crystal, case, theory, remark, result
bare Cu(111), "C atom (bonded to 4 C) of intact adsorbed tBuCOOH, coverage 1.14 per nm²", PBEsol ΔSCF on r2SCAN+rVV10 geometries, "not checked against measurements; the hole is probably overscreened in this small cell; a charge-transfer final state, so the main line may lie higher", "core-level C 1s binding-energy shift (relative to C bonded to 4 C in gaseous tBuCOOH, after adding the adsorbate-free surface's work function) -0.52 eV"
"Si(100)-(2×1), with one H on each dimer atom", "C atom (in C5H13O2Si; bonded to 3 H and C) of the adsorbed product of the step Si-H* + Si(nPr)(OMe)3 → Si-Si(nPr)(OMe)2* + MeOH, coverage 0.85 per nm²", r2SCAN ΔSCF on r2SCAN+rVV10 geometries, not checked against measurements; the product may have lower forms, core-level C 1s binding-energy shift (relative to C bonded to 3 H and C in gaseous Si(nPr)(OMe)3) -0.80 eV; initial-state part of the C 1s shift (relative to C bonded to 3 H and C in gaseous Si(nPr)(OMe)3) 0.36 eV; final-state (screening) part of the C 1s shift (relative to C bonded to 3 H and C in gaseous Si(nPr)(OMe)3) -1.16 eV
α-cristobalite SiO2(101) with 4.9 Q³ silanols/nm², "C atom (bonded to H, O and 2 C) of intact adsorbed AlMe2(OiPr), surface coverage 0.61 nm⁻²", PBEsol ΔSCF on r2SCAN+rVV10 geometries, not checked against measurements, "shift in carbon 1s binding energy from that of carbon bonded to H, O and 2 C in an isolated AlMe2(OiPr) molecule -0.13 eV"
hydroxyl-covered monoclinic HfO2(-111) with OH densities of 2.3 nm⁻² (terminal) and 2.3 nm⁻² (bridging), "C atom (bonded to 3 H and S) of intact adsorbed MeSH, surface coverage 0.76 nm⁻²", r2SCAN ΔSCF on r2SCAN+rVV10 geometries, not checked against measurements, core-level C 1s binding-energy shift (relative to C bonded to 3 H and S in gaseous MeSH) -1.13 eV; initial-state part of the C 1s shift (relative to C bonded to 3 H and S in gaseous MeSH) 0.23 eV; final-state (screening) part of the C 1s shift (relative to C bonded to 3 H and S in gaseous MeSH) -1.36 eV
bare RuAl(110), "C atom (bonded to 3 H and C; one of 4 alike) of intact adsorbed SiH3(NiPr2), coverage 1.00 per nm²", PBEsol ΔSCF on r2SCAN+rVV10 geometries, "not checked against measurements; at best metastable, as a reacted form is lower; the hole is probably overscreened in this small cell", C 1s core-level shift relative to C bonded to 3 H and one C in gas-phase SiH3(NiPr2) after adding the work function of the adsorbate-free surface -0.63 eV
"InGaZnO4 (amorphous, 6.9 surface OH per nm²)", "C atom (in CH4GaO; bonded to 3 H and Ga) of the adsorbed product of the step O-GaMe2* + H2O → O-GaMe(OH)* + CH4 (earlier: GaMe3 binds at O-H and loses Me as CH4), surface coverage 0.86 nm⁻²", r2SCAN ΔSCF on r2SCAN+rVV10 geometries, "not checked against measurements; one small patch, and a learned potential made the glass; the surface is metastable, as it has a lower form; the product may have lower forms", C 1s XPS chemical shift vs. gas-phase Ga(CH3)3 (C bonded to 3 H and Ga) -0.12 eV; initial-state part of the C 1s shift (relative to C bonded to 3 H and Ga in gaseous GaMe3) 0.74 eV; final-state (screening) part of the C 1s shift (relative to C bonded to 3 H and Ga in gaseous GaMe3) -0.86 eV
bare Co(0001), "C atom (bonded to O and Mo; one of 3 alike) of intact adsorbed Mo(CO)6, coverage 1.19 per nm²", PBEsol ΔSCF on r2SCAN+rVV10 geometries, "not checked against measurements; at best metastable, as a reacted form is lower", C 1s core-level shift (work function of the adsorbate-free surface added) with respect to C bound to O and Mo in gaseous molybdenum hexacarbonyl -2.43 eV
clean α-Al2O3(0001), "C atom (bonded to N and 2 C; C-N 1.35 Å, C-C 1.40 to 1.41 Å) of intact adsorbed benzotriazole, surface coverage 0.73 nm⁻²", HSE06 ΔSCF on r2SCAN+rVV10 geometries, not checked against measurements, "core-level C 1s binding-energy shift (relative to C bonded to N and 2 C in gaseous benzotriazole, 1.36, 1.39 and 1.41 Å from its heavy neighbours) -0.47 eV"
bare monoclinic-phase ZrO2 (-111) substrate, "C atom (in C5H7O2; bonded to 3 H and C; one of 2 alike) of reacted acetylacetone (enol) (split into C5H7O2 (on Zr) and H (on O)), surface coverage 0.75 nm⁻²", r2SCAN ΔSCF on r2SCAN+rVV10 geometries, not checked against measurements; other products may be lower, "C 1s BE shift from Hacac vapor (reference atom: C bonded to 3 H and C, heavy-neighbor distance 1.50 Å) -0.75 eV; initial-state part of the C 1s shift (relative to C bonded to 3 H and C in gaseous Hacac, 1.50 Å from its heavy neighbour) 0.43 eV; final-state (screening) part of the C 1s shift (relative to C bonded to 3 H and C in gaseous Hacac, 1.50 Å from its heavy neighbour) -1.18 eV"
"p(2×1)-O/Mo(110) (0.5 ML, threefold hollow)", "C atom (in CH3; bonded to 3 H, and to 3 Mo of the surface) of reacted AlMe2Cl (split into CH3AlCl (on Mo and O) and CH3 (on Mo)), surface coverage 0.89 nm⁻²", PBEsol ΔSCF on r2SCAN+rVV10 geometries, not checked against measurements; other products may be lower, ΔBE(C 1s) vs. C bonded to 3 H and Al in AlMe2Cl(g) (adsorbate-free surface work function added) -0.96 eV
clean Si-Co-Si trilayer-terminated CoSi2(111), "C atom (in CH3; bonded to 3 H, and to Si of the surface) of reacted ZnMe2 (split into CH3Zn (on Co) and CH3 (on Si)), surface coverage 0.91 nm⁻²", RPBE ΔSCF on r2SCAN+rVV10 geometries, not checked against measurements; other products may be lower, "core-level C 1s binding-energy shift (relative to C bonded to 3 H and Zn in gaseous ZnMe2, after adding the adsorbate-free surface's work function) -1.22 eV"
hydroxylated hexagonal La2O3(0001) (10.0 OH/nm²), "C atom (in CH3O3S; bonded to 3 H and S) of the adsorbed product of the step OH* + MeSO3H → O3SMe* + H2O, surface coverage 0.83 nm⁻²", HSE06 ΔSCF on r2SCAN+rVV10 geometries, "not checked against measurements; one of several forms of this termination; the surface is metastable, as it has a lower form; the product may have lower forms; a little less sure, as it converged slowly", C 1s core-level shift relative to C bonded to 3 H and S in gas-phase MeSO3H -1.89 eV
(0001) face of ruthenium with 25% of its hcp hollows filled by oxygen in a 2×2 superstructure, "C atom (bonded to O and Ru, and to 3 Ru of the surface; one of 2 alike) of intact adsorbed RuCpEt(CO)2, surface coverage 0.99 nm⁻²", PBEsol ΔSCF on r2SCAN+rVV10 geometries, "not checked against measurements; at best metastable, as a reacted form is lower", "core-level C 1s binding-energy shift (relative to C bonded to O and Ru in gaseous RuCpEt(CO)2, after adding the adsorbate-free surface's work function) -1.72 eV"
SiO2 on the polar faces of 4H-SiC, C atom (bonded to 3 Si at 1.78 to 1.79 Å; 0.0 Å from the defect's centre; 0.8 Å into the 4H-SiC from the interface at the C face (000-1) of 4H-SiC) at a C dangling bond (backed by three Si) (charge -1; 0.8 Å into the 4H-SiC from the interface at the C face (000-1) of 4H-SiC) in a stack, PBEsol ΔSCF on HSE06 geometries, atoms' shifts narrowly missed their lab check; one small model of the interface, "C 1s BE shift (reference: mean peak position inside defect-free 4H-SiC) -2.04 eV; initial-state part of ΔE_B(C 1s) w.r.t. the mean E_B of interior sites in 4H-SiC with the defect absent -2.01 eV; screening term in ΔE_B(C 1s), with the mean line inside the defect-free 4H-SiC taken as zero -0.03 eV"
"Si3N4 (amorphous, 4.3 NH2 + 4.3 NH per nm²)", "C atom (in C4H8O; bonded to 2 H and 2 C; one of 2 alike) of reacted butanal (inserted into a surface Si-N bond), surface coverage 0.86 nm⁻²", PBEsol ΔSCF on r2SCAN+rVV10 geometries, "not checked against measurements; one small patch, and a learned potential made the glass; the surface is metastable, as it has a lower form; other products may be lower", "core-level C 1s binding-energy shift (relative to C bonded to 2 H and 2 C in gaseous butanal, 1.50 and 1.52 Å from its heavy neighbours) -2.06 eV"
clean TiN(100), "C atom (bonded to 3 H and Si; one of 3 alike) of intact adsorbed SiHMe3, surface coverage 0.86 nm⁻²", r2SCAN ΔSCF on r2SCAN+rVV10 geometries, not checked against measurements; the hole is probably overscreened in this small cell, "core-level C 1s binding-energy shift (relative to C bonded to 3 H and Si in gaseous SiHMe3, after adding the adsorbate-free surface's work function) -1.49 eV; final-state (screening) part of the C 1s shift (relative to C bonded to 3 H and Si in gaseous SiHMe3, after adding the adsorbate-free surface's work function) -2.09 eV"
"clean NiSi(010) (Pnma setting, b the shortest axis)", "C atom (in C5H5; bonded to H and 2 C, and to Ni of the surface; one of 4 alike) of reacted MgCp2 (split into C5H5Mg (on Ni) and C5H5 (on Ni and Si)), surface coverage 0.89 nm⁻²", RPBE ΔSCF on r2SCAN+rVV10 geometries, "not checked against measurements; the thin slab distorts; the surface is metastable, as it has a lower form; other products may be lower", "core-level C 1s binding-energy shift (relative to C bonded to H, 2 C and Mg in gaseous MgCp2, after adding the adsorbate-free surface's work function) -0.96 eV"
bare W(110) slab, "C atom (in C2H5Al; bonded to 3 H and C) of reacted AlEt3 (split into C2H5Al (on W) and 2 × C2H5 (on W)), surface coverage 0.88 nm⁻²", r2SCAN ΔSCF on r2SCAN+rVV10 geometries, "not checked against measurements; other products may be lower; the hole is probably overscreened in this small cell; a charge-transfer final state, so the main line may lie higher", "core-level C 1s binding-energy shift (relative to C bonded to 3 H and C in gaseous AlEt3, after adding the adsorbate-free surface's work function) -0.37 eV; final-state (screening) part of the C 1s shift (relative to C bonded to 3 H and C in gaseous AlEt3, after adding the adsorbate-free surface's work function) -1.62 eV"
bare Rh(111) slab, "C atom (bonded to 2 C and N, and to Rh of the surface) of intact adsorbed aniline, surface coverage 1.01 nm⁻²", RPBE ΔSCF on r2SCAN+rVV10 geometries, not checked against measurements, "core-level C 1s binding-energy shift (relative to C bonded to N and 2 C in gaseous aniline, after adding the adsorbate-free surface's work function) -0.54 eV"